First-principles data

Within r²SCAN+rVV10, tetragonal Ti3Si2 (space group P4/mbm) (partner: Cu(111)) is found to have a work of adhesion to Cu(111) (r2SCAN+rVV10) of 3.31 J/m2, a r2SCAN+rVV10 wetting ratio with Cu(111) of 0.89 and an interfacial energy γ with the copper (111) surface calculated using r2SCAN+rVV10 of 0.94 J/m2.
monoclinic Lu2HfTi3Ga3N3 (space group Cm) (partner: Cu(111)) was studied in r²SCAN+rVV10, where its work of adhesion to Cu(111) (r2SCAN+rVV10) equals 3.99 J/m2 and its r2SCAN+rVV10 wetting ratio with Cu(111) equals 1.07.
Within r²SCAN+rVV10, orthorhombic HfMoB2 (space group Amm2) (partner: Cu(111)) is found to have a work of adhesion to Cu(111) (r2SCAN+rVV10) of 3.73 J/m2 and a r2SCAN+rVV10 wetting ratio with Cu(111) of 1.00.
Within r²SCAN+rVV10, hexagonal Zr3W2GaC4 (space group P63/mmc) (partner: Cu(111)) is found to have a work of adhesion to Cu(111) (r2SCAN+rVV10) of 4.55 J/m2.
Within r²SCAN+rVV10, hexagonal Hf4Mo2GaC5 (space group P63/mmc) (partner: Cu(111)) is found to have a work of adhesion to Cu(111) (r2SCAN+rVV10) of 4.23 J/m2.
Within r²SCAN+rVV10, orthorhombic Zr2Ta2GaB6 (space group Cmmm) is found to have a work of adhesion to Cu(111) (r2SCAN+rVV10) of 4.16 J/m2.
Within r²SCAN+rVV10, hexagonal Hf2PtBe3 (space group P63/mmc) (partner: Cu(111)) is found to have a work of adhesion to Cu(111) (r2SCAN+rVV10) of 4.22 J/m2 and a r2SCAN+rVV10 wetting ratio with Cu(111) of 1.13.
cubic IrPtBe2 (space group Fm-3m) (partner: Cu(111)) was studied in r²SCAN+rVV10, where its work of adhesion to Cu(111) (r2SCAN+rVV10) equals 3.49 J/m2.
Within r²SCAN+rVV10, Hf4Ta2AlC5 (space group P63/mmc) (partner: Cu(111)) is found to have a work of adhesion to Cu(111) (r2SCAN+rVV10) of 4.62 J/m2.
Within r²SCAN+rVV10, Ta4C2N (space group P-3m1) (partner: Cu(111), face: (0 0 1)) is found to have a work of adhesion to Cu(111) (r2SCAN+rVV10) of 4.52 J/m2.
trigonal Ta4CN (space group P312) was studied in r²SCAN+rVV10, where its work of adhesion to Cu(111) (r2SCAN+rVV10) equals 4.57 J/m2.